a shorted capacitor of wurtzite Zn0.67Mg0.33O (0001) between W-ended WN(0001) electrodes, 8 cation planes thick, ordered alloy with zigzag chains of the rarer cation, NiAs-type WN strained to fit the film, single domain by RPBE on r²SCAN+rVV10 geometries (remark: not checked against measurements; an interface reacted; carriers spilled into the film in r2SCAN+rVV10, so barriers and fields reflect a pinned band edge, not the interface) => out-of-plane electric field in the film (negative if it opposes the polarization) -0.9 MV/cm
amorphous oxide with a metal composition of In:Ga:Zn = 10:1:1, In atom (neighbours O at 2.14, 2.25, 2.25, 2.41 and 2.57 Å; H at 1.75 Å; nearest metal Zn at 3.06 Å; 1.75 Å from the defect) at an O vacancy holding one H (charge -1; as H on metal; the missing O was bonded to 4 In; nearest metals In at 2.0 Å, In at 2.5 Å, In at 2.5 Å, Ga at 2.7 Å and In at 3.2 Å) by LAK ΔSCF on r²SCAN geometries (remark: not checked against measurements; a learned potential made the glass; it may ionize in a larger cell; metals trap two of the electrons, and in HSE06 such forms are almost never as stable as charge +1; includes a lasting rearrangement of the glass; without the cell's charged background, about 0.2 eV higher per unit of positive charge) => core-level In 3d binding-energy shift (relative to its element's mean in the defect-free film) 0.13 eV
H-covered InN(0001), reaction AlCH3(g) + H* → AlH(CH3)* (insertion in a surface bond) at a surface In atom, H on three top atoms in four, 1.30 nm² cell by transition-state theory on rev-vdW-DF2//r²SCAN+rVV10 (remark: not checked against measurements; a carrier lies partly on the slab's underside) => log10 of the rate constant of crossing the barrier in s⁻¹ (from the adsorbed state, 400 °C) 9.8, log10 of the rate constant of crossing the barrier in s⁻¹ (from the adsorbed state, 550 °C) 10.5, log10 of the rate constant of crossing the barrier in s⁻¹ (from the adsorbed state, 700 °C) 11.0
gas-phase abstraction SiH(N(CH3)2)3 + O → SiH(N(CH2)(CH3))(N(CH3)2)2 + OH by transition-state theory with Eckart tunneling on ωB97M-V//ωB97X-D3(BJ) (remark: overstated, as the saddle lies below the reactants) => log10 of the reaction probability per collision (100 °C, high-pressure limit) -1.9, log10 of the reaction probability per collision (200 °C, high-pressure limit) -2.0, log10 of the reaction probability per collision (300 °C, high-pressure limit) -2.1, log10 of the reaction probability per collision (400 °C, high-pressure limit) -2.2
product complex of the gas-phase protolysis RuCp2 + HBr → RuCpBr + CpH, multiplicity: singlet by ωB97X-D3(BJ) => H-C distance (bond that the reaction forms) 1.09 Å, H-C Mayer bond order (bond that the reaction forms) 0.94
ZrO2 on Al2O3 (both amorphous), O vacancy (charge 0; 4.2 Å into the amorphous ZrO2 from the interface; nearest its centre are Zr at 1.8 Å, Zr at 1.9 Å and O at 1.9 Å) in a stack by PBEsol on HSE06 geometries (remark: atoms' shifts narrowly missed their lab check; one small model of the interface; includes a wider rearrangement of the stack) => initial-state Zr 3d binding-energy shift caused by the defect (one atom 1.8 Å from the defect's centre) -0.35 eV, initial-state Zr 3d binding-energy shift caused by the defect (one atom 1.9 Å from the defect's centre) -0.59 eV, initial-state O 1s binding-energy shift caused by the defect (one atom 1.9 Å from the defect's centre) -0.11 eV, initial-state O 1s binding-energy shift caused by the defect (one atom 2.0 Å from the defect's centre) 0.09 eV, initial-state O 1s binding-energy shift caused by the defect (one atom 2.1 Å from the defect's centre) 0.19 eV, initial-state Zr 3d binding-energy shift caused by the defect (one atom 2.4 Å from the defect's centre) -0.20 eV
Al(CH3)3 adsorbed on I-precovered (5.7 nm⁻²) Al-terminated Al3Ta(110), 1.4 nm² of surface per periodic cell by optB88-vdW//rev-vdW-DF2 (remark: the same calculation in rev-vdW-DF2 missed its lab check on clean surfaces; the layer rearranges into a higher form than its reference, and a lower one may exist; it may split as it lands; an adsorbed state may be short-lived; it binds differently on the clean surface) => change in adsorption energy from the clean surface (positive if weaker) 0.34 eV
an SnS-type monolayer of SnGeSeTe (Ge and Se above, Sn and Te below), in a form with the polar displacement turned along the zigzag axis, on the polar form's lattice by r²SCAN (remark: not checked against measurements; the gap closes away from the polar form, so it's sensitive to the k-mesh) => energy relative to the polar form 479.22 meV per 4-atom cell
α-cristobalite SiO2(101) slab bearing 4.9 single silanols (≡Si-OH) per square nanometer of surface, band of the bend of CH bonded to two O (mixed with the antisymmetric O-C stretch of CH bonded to two O; the higher in wavenumber of 2 such; one mode per cell) at the reacting site after the step O-Ru(C5H5)* + HCOOH → O-Ru(O2CH)* + CpH (earlier: RuCp2 binds at O-H and loses Cp as CpH), cell covering 1.6 square nanometres by rev-vdW-DF2 (remark: such values missed their lab check in r2SCAN+rVV10; the product may have lower forms) => harmonic wavenumber 1244 cm-1
HfZrO4 (HZO) [Pc, monoclinic], Ta substituting for Hf paired with Y substituting for Zr, polar orthorhombic phase, Hf and Zr in alternate (001) planes, charge -1, spin 1/2, about C1 symmetry, nucleus: Y with 7 O at 2.19 to 2.37 Å, part of the defect, 3.71 Å from the atom with the most spin by r²SCAN on HSE06 geometries (remark: hardly checked against measurements for such a metal; the isotropic part lacks core polarization) => isotropic ⁸⁹Y hyperfine coupling a 0.01 MHz, axial ⁸⁹Y hyperfine coupling b (A∥ = a + 2b) -0.09 MHz
BiSbTe3 [P2/m, monoclinic], vanadium substituting for Bi, atomically ordered alloy by DD-RSH-CAM (remark: this charge state isn't settled) => distance from the V atom to its nearest neighbour, Te (charge -1) 2.92 Å, displacement of the V atom from the lattice site (charge -1) 0.24 Å
the aqueous cleavage of the Si-As bond of SiF3-AsH2 (a cluster model of arsenic-doped silicon) by HF, 3 further explicit waters, etchant at 1 mol/L, associative path by ωB97M-V/SMD//B3LYP-D4 (remark: this method missed its lab check; a structure keeps a stray imaginary mode) => Gibbs energy of the product complex relative to the separated reactants (25 °C) -69.7 kJ/mol
diamond (carbon), B on a lattice site paired with Si on a lattice site, charge 0, spin 1/2, about C3v symmetry, nucleus: B with 3 C at 1.54 Å and 1 Si at 1.83 Å, part of the defect and with the most spin by r²SCAN on HSE06 geometries => quadrupole coupling eQVzz/h of ¹¹B 1.46 MHz, net spin on the atom (in its Voronoi cell) 0.289 electrons
reaction Mo(C6H6)2* + O* → Mo(C6H6)* + cyclo[CH(O)CHCHCHCHCH]* on Mo(110) by harmonic transition-state theory on RPBE//rev-vdW-DF2 (remark: an adsorbate's ring lies on the surface, and has nearly left its metal; the path may rise further; only an estimate, as no saddle converged) => log10 of the backward rate constant in s⁻¹ (300 °C, per site at unit coverages) -1.4
gaseous As(OH), name: hydroxoarsenic by binary-encounter-Bethe (BEB) theory on G0W0 levels//ωB97X-D3(BJ) (remark: not checked against measurements) => total electron-impact ionization cross section at 10 eV 0.256 Å², total electron-impact ionization cross section at 12 eV 0.700 Å², total electron-impact ionization cross section at 15 eV 1.50 Å², total electron-impact ionization cross section at 20 eV 2.80 Å², total electron-impact ionization cross section at 30 eV 4.55 Å², total electron-impact ionization cross section at 50 eV 5.84 Å²
gaseous SiFCl2Br, name: bromodichlorofluorosilane by G0W0@ωB97X-D3(BJ)//ωB97X-D3(BJ) (remark: not checked against measurements) => binding energy of occupied level 10 (counted from the highest, with levels of like energy grouped) 25.0 eV, binding energy of occupied level 11 (counted from the highest, with levels of like energy grouped) 26.0 eV, binding energy of occupied level 12 (counted from the highest, with levels of like energy grouped) 26.8 eV, binding energy of occupied level 13 (counted from the highest, with levels of like energy grouped) 38.2 eV
LaCl3 (bulk) [P63/m], etch reaction LaCl3(s) + Hdmae(g) → LaCl2(dmae)(g) + HCl(g) (dmae = 2-dimethylaminoethoxide) by HSE06-D3(BJ)//r²SCAN+rVV10 (remark: only r2SCAN+rVV10 has a lab check's verdict) => overall reaction energy per atom removed 3.35 eV
SiHMe3 adsorbed on θ-TaN(0001), with a full layer of NH in the places of the next N, intact molecule, surface coverage 1.12 nm^-2 by vdW-DF2 (remark: not checked against measurements; an idealized termination) => adsorption energy (negative if bound) -0.41 eV
m-hafnium oxide, La substituting for Hf paired with interstitial Li, charge +1, spin 1/2, about C1 symmetry, nucleus: Hf with 7 O at 2.03 to 2.73 Å and 1 Li at 2.58 Å, 2.73 Å from the atom with the most spin by DD-PBE0 on HSE06 geometries (remark: the isotropic part lacks core polarization) => isotropic ¹⁷⁷Hf hyperfine coupling a -13.1 MHz, axial ¹⁷⁷Hf hyperfine coupling b (A∥ = a + 2b) -0.41 MHz
cubic gallium phosphide, Ag substituting for Ga, net magnetization 2 μB (q = 0), 1 μB (q = -1) by HISS (remark: the spin is unsure; such values missed their lab check) => relaxation energy (charge 0, from the geometry of charge -1) 0.15 eV, Huang Rhys factor (charge 0, from the geometry of charge -1) 8.0, effective phonon energy (charge 0, along the 0/-1 configuration coordinate) 17 meV, relaxation energy (charge -1, from the geometry of charge 0) 0.16 eV, Huang Rhys factor (charge -1, from the geometry of charge 0) 8.2, effective phonon energy (charge -1, along the 0/-1 configuration coordinate) 18 meV
H_i close to the Ge(001)–GeO2 boundary, on the a-GeO2 side, 5.0 Å from interface 1, bonds to O: 1 at charge +1, 1 at charge -1 by HSE06 (remark: one site in one model; a metastable level; includes a wider rearrangement of the stack; the H stays a proton, with its electrons on the stack's own atoms; not converged with the cell's size; this method missed its lab check) => transition level above valence band of Ge (0/-1) 0.40 eV, transition level below conduction band of Ge (0/-1) 0.26 eV, transition level above valence band of amorphous GeO2 (0/-1) 3.81 eV, transition level below conduction band of amorphous GeO2 (0/-1) 1.38 eV
gaseous Al(SH)3, name: tris(sulfanyl)aluminium by binary-encounter-Bethe (BEB) theory on G0W0 levels//ωB97X-D3(BJ) (remark: this method missed its lab check) => peak total electron-impact ionization cross section 15.5 Å²
gaseous LaEt3⁺, doublet, cation of: triethyllanthanum by ωB97X-D3(BJ) => shortest La-C distance (center to ligand) 2.399 Å, longest La-C distance (center to ligand) 2.882 Å, smallest C-La-C angle 107 degrees, largest C-La-C angle 108 degrees
β-Si3N4(0001) with 6.0 NH2 and 6.0 NH per nm², etch step (*N)2TiF2 + HF(g) + H2O(g) → (*N)TiF3 + *NH + H2O(g) (HF breaking the Ti-N back bond, with H2O as the proton's relay; once the site has reacted with 1 HF; Ti in place of the reacting Si atom; the site also has a dative bond to *NH2), 1.50 nm² cell by ωB97M-V//r²SCAN+rVV10 (remark: r2SCAN+rVV10 missed its lab check on barriers) => activation barrier (from the adsorbed state) 0.89 eV, transition-state energy (relative to the separated reactants) -0.39 eV, reverse barrier (from an intermediate) 1.01 eV
elementary step SiH2Cl2* → SiH2Cl* + Cl* on the Cl-precovered (9.1 per nm²) Si-terminated NbSi2(10-12) surface, 1.53 nm² of surface per periodic cell by optB88-vdW//rev-vdW-DF2 (remark: the same calculation in rev-vdW-DF2 missed its lab check on clean surfaces' barriers; the surface itself rearranges; the layer rearranges into a higher form than its reference, and a lower one may exist; an adsorbed state may be short-lived; the layer has a lower arrangement that the search missed; counts from the reactant's rearranged layer; the top may be too high, as its layer is in a higher form than the reactant's; the search may have missed a lower arrangement of the layer; may include a further rebuilding of the surface; only an estimate, as no saddle converged) => reverse activation barrier from the separately adsorbed products 1.89 eV
α-quartz germanium dioxide [P3121, trigonal], Al substituting for Ge paired with N substituting for O, most stable geometry for each charge state by DD-r²SCAN (remark: the supercell may bias an open shell's anisotropy; not checked against measurements) => slope of the formation energy with tensile biaxial strain in the (001) plane (charge 0) -38 meV/%, slope of the formation energy with tensile strain under uniaxial stress along [100] (charge 0, minimum over orientations) -32 meV/%, slope of the formation energy with tensile strain under uniaxial stress along [100] (charge 0, maximum over orientations) 12 meV/%
formation of cyclo[CH(SiI2)CHCHCHCH]* and I* from cyclo[CH(SiI3)CHCHCHCH]* on the CoSi2(110) facet with Co/Si termination by harmonic transition-state theory on optB88-vdW//rev-vdW-DF2 (remark: the same calculation in rev-vdW-DF2 missed its lab check on barriers; DFT didn't follow the whole path) => log10 of the forward rate constant in s⁻¹ (200 °C) 8.2, log10 of the forward rate constant in s⁻¹ (300 °C) 9.0, log10 of the forward rate constant in s⁻¹ (400 °C) 9.6, log10 of the backward rate constant in s⁻¹ (300 °C, per site at unit coverages) -3.0, log10 of the reaction probability per collision from the gas (300 °C) 0.0
the reaction Ru(CH3)Cp(CO)2(g) + 8 CH3CH(CH3)OH(g) → Ru(s) + 8 CH3C(CH3)O(g) + 2 CO(g) + 6 CH4(g) by ωB97M(2) with measured sublimation enthalpies (remark: the same calculation in ωB97M-V missed its lab check) => reaction enthalpy at 298 K 0.13 eV
TiAl (titanium aluminide) [P4/mmm, tetragonal], interstitial Ar, preferred site, Ar with 1 Al and 4 Ti as neighbors, host Al displaced from regular lattice positions by r²SCAN (remark: run without spin, though r2SCAN would give the crystal moments) => Bader charge of Ar -0.65 e, Bader volume of Ar 15.4 Å³
beta-gallium oxide [C2/m, monoclinic], Ti substituting for Ga paired with the O self-interstitial, charge 0, spin 1/2, on the Ga site with 6 O at a mean 2.00 Å, about C1 symmetry, nucleus: O with 3 Ga at 1.84 to 1.93 Å, 2.24 Å from the atom with the most spin by r²SCAN on HSE06 geometries (remark: this charge is never the stable one) => quadrupole coupling eQVzz/h of ¹⁷O 4.77 MHz, net spin on the atom (in its Voronoi cell) 0.106 electrons
amorphous oxide of Ga and Zn in the atomic ratio 5:1, hydroxyl's O at an O vacancy holding two H (charge +2) by HSE06 ΔSCF on r²SCAN geometries (remark: a learned potential made the glass) => scatter (1σ) of the core-level O 1s binding-energy shift (over 8 sites) 0.48 eV
cleavage of the Ga–N bond by HF in water for the GaCl2(H2O)-NHGa(OH)2(H2O) cluster model of GaN, 3 extra explicit H2O, [etchant] = 1 M, incoming ligand coordinates to the metal first by ωB97M-V/C-PCM//B3LYP-D4 (remark: this method missed its lab check; includes the metal's uptake of water; the metal may hold too few waters; forms with a further bridge, which can be much lower, were left out) => Gibbs energy of the reactant complex relative to the separated reactants (25 °C) -4.0 kJ/mol, Gibbs energy of the first transition state relative to the separated reactants (Ga-F forms, 25 °C) 18.7 kJ/mol, Gibbs energy of the intermediate relative to the separated reactants (with the bond whole and a new group other than water on the metal, 25 °C) -17.8 kJ/mol, Gibbs energy of the second transition state relative to the separated reactants (Ga-N breaks, 25 °C) 24.9 kJ/mol, Gibbs energy of the product complex relative to the separated reactants (25 °C) -42.6 kJ/mol